Calculated properties

Si(100)-(2×1):H with one H bonded to each Si of every dimer, band of the Si-N stretch of N bonded to two C and Si (mixed with the motion of the slab's own bonds; one mode per cell) at the reacting site after the step Si-H* + Hf(NEtMe)4 → Si-NEtMe* + HfH(NEtMe)3, 1.2 nm² cell by GGA-PBEsol (remark: the product may have lower forms) => ω_harm 668 cm⁻¹
α-cristobalite SiO₂(101) slab bearing 4.9 single silanols (≡Si-OH) per square nanometer of surface, band of the bend of OH bonded to Si (mixed with the Si-O stretch of OH bonded to Si; motion of the slab's own bonds; 4 modes per cell) at the reacting site before the step O-H* + SiMe2(NMe2)2 → O-SiMe(NMe2)2* + CH4, 1.6 nm² cell by GGA-PBEsol (remark: such values missed their lab check in r2SCAN+rVV10) => harmonic freq. (intensity-weighted avg.) 969 cm⁻¹